First-principles data

Crystal & Space group & Case & Functional & Remark & Result \\
\hline
Σ11 (441)/(-2-25)[1-10] asymmetric tilt grain boundary in rock-salt TiN & - & - & RPBE & not checked against measurements & work of separation 2.51 J m⁻² \\
gas-phase reaction ZnMe(iBu) → ZnHMe + Me2C=CH2 & - & - & ωB97M-V//PBE0-D3(BJ) & not checked against measurements & reaction enthalpy ΔH$_r$ at T = 298 K 85.2 kJ mol⁻¹; Gibbs free energy change of the reaction at 298 K and 1 bar 43 kJ mol⁻¹; Gibbs free energy change of the reaction at 500 K and 1 bar 11 kJ mol⁻¹; Gibbs free energy change of the reaction at 700 K and 1 bar -20 kJ mol⁻¹ \\
ordered InAs$_{0.25}$P$_{0.75}$ & P$\bar{4}$3m & Ru in an interstitial position ($\mathrm{Ru_{i}}$), ordered phase of the alloy & DD-RSH-CAM & a lower state may be missing; less sure for a partly filled d or f shell; a charge may not be stable; this method missed its lab check & (2+/+) charge transition level above the VBM 0.22 eV; (2+/+) charge transition level below the CBM 0.95 eV \\
P impurity at the fcc Ir Σ9 (221)[1$\bar{1}$0] symmetric tilt GB & - & interstitial solute, areal density 4.51 nm⁻² & r2SCAN & - & min. P-Ir interatomic distance, d$_{min}$ 2.25 Å; smallest distance between two P atoms 2.72 Å; Bader-analysis charge state of the phosphorus solute (negative = electrons gained) 0.35 e; expansion normal to the boundary relative to the clean boundary 0.36 Å \\
helium–ruthenium neutral-atom pair in isolation & - & projectile: He, target: Ru at rest, energy: lab frame, scattering: classical, potential: repulsive part, state: lowest found & scalar-relativistic r2SCAN & not checked against measurements & elastic stopping cross section at 104 eV 11.6 eV Å²; elastic stopping cross section at 312 eV 18.2 eV Å²; elastic stopping cross section at 1040 eV 25.2 eV Å²; elastic stopping cross section at 3119 eV 26.7 eV Å² \\
product complex for HfI$_4$ + Si(NH$_2$)$_3$ → HfI$_3$ + SiI(NH$_2$)$_3$ in the gas phase & - & doublet; second reactant: a molecular model of a K centre, which is a threefold Si with an unpaired electron; surface modeled: silicon nitride & PBE0-D3(BJ)//ωB97X-D3(BJ) & not checked against measurements; strong spin-orbit coupling is left out & 298 K enthalpy referenced to the isolated reactants -142.3 kJ mol⁻¹ \\
perovskite SrTiO$_3$ with 1 Ga_Ti and 1 Ta_Ti substitutions in 8 formula units & - & lowest arrangement found, stress-free, space group R3 & HSE06 on r2SCAN+rVV10 geometries & not checked against measurements & calculated bandgap 3.5 eV \\
manganese at the coincidence-lattice interface between the (111) face of Cu and the (110) face of W & - & area per solute 1.11 nm², surface cell ratio 10:8, relative rotation 5.3°, residual W strain -0.3% / -2.3% & PBEsol & the same calculation in r2SCAN missed its lab check; an idealized interface, with no sites tried inside the W; the conductor would break within itself first & ΔW$_{sep}$ per solute atom (Rice-Wang), solute on the W fracture surface, negative for embrittlement 0.41 eV \\
aqueous cleavage of the Si-O bond of SiF2-O in the ring SiF2O(SiH2O)3 (a cluster model of SiO2) by water & - & +3 explicit H2O, pure H2O, associative & ωB97M-V/SMD//B3LYP-D4 & this method missed its lab check & electronic energy change on forming the reactant complex from the isolated reactants -34.3 kJ mol⁻¹; relative electronic energy of TS1 (Si–O bond forming, separated reactants = 0) -23.8 kJ mol⁻¹; electronic energy of INT1 (adduct) relative to the isolated reactants -37.9 kJ mol⁻¹; ΔE(TS2, H transfer) relative to separated reactants -32.1 kJ mol⁻¹; electronic energy of the adduct intermediate IM2 with respect to the separated reactants -44.5 kJ mol⁻¹; third-transition-state electronic energy ΔE measured from the isolated reactants (Si–O bond scission accompanied by H transfer) -6.4 kJ mol⁻¹ \\
the aqueous equilibrium [Zn(H2O)6]²⁺ + C5H5N ⇌ [Zn(C5H5N)(H2O)5]²⁺ + H2O & - & ligand, in any protonation state: pyridine & r2SCAN-D4/SMD//B3LYP-D4 with no outer waters & the same calculation in ωB97M-V/SMD missed its lab check; the method's mean absolute error on like measurements is 8.8 log units & log K for binding at 25 °C 2.0 \\
one Na atom on free-standing pristine monolayer 1T-HfS2 & - & - & HSE06+rVV10 on r2SCAN+rVV10 geometries & the same calculation in r2SCAN+rVV10 missed its lab check; may not be converged & ΔE$_{TS}$ for atom permeation, referenced to the gas-phase atom 3.07 eV \\
amorphous mixed oxide of indium, gallium and zinc in the atomic proportions 2:3:1 & - & O atom (bonded to 2 In and 1 Ga at 1.86 to 2.20 Å), quenched sample no. 1, free of defects & LAK on r2SCAN geometries & such values missed their lab check; a learned potential made the glass; the sign means little, as η is near 1 & NQCC C_Q for ¹⁷O 4.08 MHz \\
Cl-terminated Si(001)-(2×1) under −1.5% biaxial strain & - & reaction SiCl2(g) + Cl* → SiCl3* (insertion in a surface bond) at a surface Si atom, surface cell area 2.29 nm² & transition-state theory on ωB97M-V//r2SCAN+rVV10 & not checked against measurements & base-10 logarithm of the per-site rate (s⁻¹, per free site) of barrier crossing from the gas at 1 Torr and 400 °C -1.5; base-10 logarithm of the per-site rate (s⁻¹, per free site) of barrier crossing from the gas at 1 Torr and 600 °C -0.8; base-10 logarithm of the per-site rate (s⁻¹, per free site) of barrier crossing from the gas at 1 Torr and 800 °C -0.4; base-10 logarithm of the per-site rate (s⁻¹, per free site) of barrier crossing from the gas at 1 Torr and 1000 °C -0.1; log10 k$_{ads}$→TS (k in s⁻¹) at 400 °C 7.1; log10 k$_{ads}$→TS (k in s⁻¹) at 600 °C 8.1 \\
gaseous PH2Cl & - & name: chlorophosphine & binary-encounter-Bethe (BEB) theory on Hartree-Fock orbitals with an ωB97M-V threshold & not checked against measurements & 12 eV total electron ionisation (EI) cross-section 0.295 Å²; 15 eV total electron ionisation (EI) cross-section 1.14 Å²; 20 eV total electron ionisation (EI) cross-section 3.03 Å²; 30 eV total electron ionisation (EI) cross-section 5.45 Å²; 50 eV total electron ionisation (EI) cross-section 7.21 Å²; 70 eV total electron ionisation (EI) cross-section 7.40 Å² \\
Ca$_2$Pd$_2$In & C2/c & relaxed using the r2SCAN functional, b the shortest axis and a the longest & LAK & - & ⟨v$_F$⟩ 5.96 ×10⁵ m/s \\
an isolated pair of neutral F and Rh atoms & - & lowest electronic state found, head-on collision, by centre-of-mass energy & scalar-relativistic PBE0 & not checked against measurements & closest-approach distance at 1 eV 1.439 Å; closest-approach distance at 3 eV 1.385 Å; closest-approach distance at 10 eV 1.263 Å; closest-approach distance at 30 eV 1.092 Å; closest-approach distance at 100 eV 0.864 Å; closest-approach distance at 300 eV 0.661 Å \\
amorphous InGaZnO4 (cooled at 3 K/ps) & - & O atom (bonded to 2 In, 1 Ga and 1 Zn; 3.96 Å from the defect) at interstitial H (charge +1; as a hydroxyl; nearest metals Ga at 2.5 Å, Ga at 2.6 Å, In at 2.6 Å, In at 2.7 Å and In at 2.7 Å) & HSE06 on r2SCAN geometries & such values missed their lab check; a learned potential made the glass; the sign means little, as η is near 1 & NQCC C_Q for ¹⁷O -3.32 MHz \\
Si$_4$O$_5$N$_2$ in non-crystalline form & - & reaction Si-O + HF → Si-F + H-O of one molecule with one Si-O bond, for one 1.64 Å Si–O bond selected for low transition-state energy, attacked Si coordinated by 3 O and 1 N, leaving O by 2 Si, Si–O–Si angle 125° & r2SCAN on r2SCAN+rVV10 geometries & barely checked against measurements; a learned potential made the glass; probably about 0.2 eV too low, to judge by coupled cluster on molecules; the attacked bond doesn't fully break & energy of the transition state with respect to the separated reactants (free molecule and glass) 0.41 eV; activation barrier ΔE‡ referenced to the molecule's most stable precursor state at the bond 0.57 eV \\
zinc-blende Si$_{0.5}$Ge$_{0.5}$ & - & C-vacancy pair (CSi–VSi), ordered-alloy cell, N↑ − N↓ equivalent to 0 μB with defect charge 0 and 1 μB with defect charge -1 & HSE06 & the same atoms are lower as another defect; the spin is unsure & (0/-) charge transition level above the VBM 0.46 eV; (0/-) charge transition level below the CBM 0.63 eV \\
(101)-oriented alpha-cristobalite SiO$_2$ with 4.9 Q3 Si-OH surface sites per nm² & - & band of the Si-O stretch of OH bonded to Si (mixed with the torsion of OH bonded to Si; motion of the slab's own bonds; 2 modes per cell) at the reacting site after the step O-H* + Hf(NEtMe)4 → O-Hf(NEtMe)3* + HNEtMe, 1.6 nm² supercell & r2SCAN+rVV10 & the product may have lower forms & average length of the bonds undergoing the stretching vibration 1.607 Å; longitudinal interatomic force constant (Cartesian IFC) of the bond 28.6 eV/Å²; relative contribution of the named vibration to the band 38 % \\
MoSi2 & I4/mmm & randomly placed interstitial O atoms, 3.2 per 100 lattice sites, atoms at rest, averaged over directions & PBEsol + Kubo-Greenwood & not checked against measurements; over 15% unsure, as the sampled cells differ; the extrapolation to zero broadening is over 20% unsure; the cells have too few levels near the Fermi level for a sure extrapolation; the host has few or slow carriers, so it may be off severalfold & electrical resistivity in the T → 0 limit 169 uOhm cm; specific residual resistivity of the defects ρ$_0$/c 53 μΩ cm per % of sites \\
fcc Al Σ5(210)[001] STGB (Pb on a host site at the boundary) & - & 1 Pb/(0.18 nm² GB), tension ⊥ GB, T = 0 K, fixed lateral cell, 32-site bicrystal, min. width 4.0 Å, GB–GB distance 15 Å, ε vs. clean bicrystal length, tension > 0 & r2SCAN & not fully relaxed & σ$_{nn}$(ε = 21%) 2.8 GPa \\
fluorinated α-Al2O3(0001), with 15.3 bridging F per nm², after adsorbing 5.8 HF per nm² & - & 1.37 nm² cell & r2SCAN+rVV10 & a rebuilt layer, which a real surface needn't reach & mean net atomic charge (Bader) before modification, surface O that gains 1 added H neighbours -1.72 e; post-modification mean Bader charge of surface O bound to 1 added H -1.53 e; starting mean length of the surviving O–Al back bonds at surface O to which 1 added H will be bonded 1.920 Å; post-modification average O–Al back-bond distance (unbroken bonds) at surface O sites with 1 added H 1.893 Å \\
rocksalt MgO/BeO (001) superlattice & - & 2 and 1 cation planes in turn, stress-free, space group Cc, pseudocubic axes a ≤ b & PBEsol on r2SCAN+rVV10 geometries & not checked against measurements; the rock-salt cell is probably only metastable; functionals give different forms of the rock-salt cell; functionals give different space groups & mean O Born charge Z* parallel to a -1.88 e; bb component of the Born effective charge tensor averaged over O sites -1.95 e; average Born effective charge of O along the c axis -1.95 e \\